We ran LDA on the (0 1 0) face of Li2Ga [Cmcm] (d_slab = 9.4 Å) and found that its work function is 3.62 eV.